| formula | space group | method | result |
|---|---|---|---|
| Ag1 S1 Sc1 Se1 | No. 8 | r2SCAN meta-GGA | mean onsite force constant of the silver atoms 31 N/m; mean onsite force constant of the scandium atoms 113 N/m; mean onsite force constant of the selenium atoms 104 N/m; mean onsite force constant of the sulfur atoms 104 N/m |
| F1 Rh1 Se1 | No. 156 | r2SCAN+rVV10 | mean onsite force constant of the rhodium atoms 292 N/m; mean onsite force constant of the selenium atoms 236 N/m; mean onsite force constant of the fluorine atoms 68 N/m |
| Al8 Fe4 Hf1 | No. 139 | r2SCAN meta-GGA | mean onsite force constant of the hafnium atoms 121 N/m; mean onsite force constant of the iron atoms 191 N/m; mean onsite force constant of the aluminum atoms 146 N/m |
| zinc germanium diphosphide | No. 115 | r2SCAN meta-GGA | mean onsite force constant of the zinc atoms 131 N/m; mean onsite force constant of the germanium atoms 201 N/m; mean onsite force constant of the phosphorus atoms 194 N/m |
| Ag1 F6 Pt1 | No. 2 | r2SCAN meta-GGA | mean onsite force constant of the silver atoms 158 N/m; mean onsite force constant of the platinum atoms 842 N/m; mean onsite force constant of the fluorine atoms 150 N/m |
| KVO2(SeO4)·3H2O | No. 4 | r2SCAN meta-GGA | mean onsite force constant of the potassium atoms 29 N/m; mean onsite force constant of the vanadium atoms 662 N/m; mean onsite force constant of the hydrogen atoms 264 N/m; mean onsite force constant of the selenium atoms 940 N/m; mean onsite force constant of the oxygen atoms 370 N/m |
| C1 Co3 Mo3 | No. 227 | r2SCAN meta-GGA | mean onsite force constant of the molybdenum atoms 181 N/m; mean onsite force constant of the cobalt atoms 164 N/m; mean onsite force constant of the carbon atoms 254 N/m |
| Bi1 In1 Mg2 O6 | No. 146 | r2SCAN meta-GGA | mean onsite force constant of the bismuth atoms 466 N/m; mean onsite force constant of the magnesium atoms 163 N/m; mean onsite force constant of the indium atoms 256 N/m; mean onsite force constant of the oxygen atoms 191 N/m |